Task: estimate the r²SCAN+rVV10 result for cubic PtAl(110) with a cubic YPt3(110) overlayer.
Answer: interfacial work of separation 4.19 J/m^2, smallest cross-interface atomic separation 2.46 angstrom and work function of YPt3 minus that of PtAl 0.28 eV

Q: What does r²SCAN+rVV10 with HSE06 band edges give for a film of InSe(0001) [P6_3/mmc] on tetragonal Ba2PbO4(112)?
A: The valence-band edge of InSe above that of Ba2PbO4 is 0.64 eV and the conduction-band edge of InSe above that of Ba2PbO4 is -0.65 eV.